Simulation summary

Q: What does transition-state theory with Eckart tunneling on ωB97M-V//ωB97X-D3(BJ) give for the gas-phase ligand exchange SiH(CH3)3 + SiH2Cl2 → SiHCl(CH3)2 + SiH2ClCH3 (remark: not checked against measurements)?
A: The log10 of the per-collision reaction probability at 100 °C in the high-pressure limit is -36.9, the log10 of the per-collision reaction probability at 200 °C in the high-pressure limit is -30.3, the log10 of the per-collision reaction probability at 300 °C in the high-pressure limit is -26.1 and the log10 of the per-collision reaction probability at 400 °C in the high-pressure limit is -23.0.

Task: estimate the transition-state theory on r2SCAN+rVV10 result for the reaction Mo(C6H6)2 → Mo(C6H6)* + C6H6 at a full inhibitor layer of (dimethylamino)trimethylsilane (bound by SiMe3(NMe2) + H* → SiC3H9* + C2H7N; 2.7 per nm²), less one molecule per cell, on amorphous Al2O3 with 7.2 OH per nm² (1.11 nm² cell, gas at 10 Pa) (remark: not checked against measurements; a structure isn't fully relaxed; from a constrained structure, not a true saddle; one patch of a glass that a learned potential made; the slab has a lower form; the true top may be higher; with estimated vibrations).
Answer: lg of the reactive collision probability at the surface at 250 °C -13.8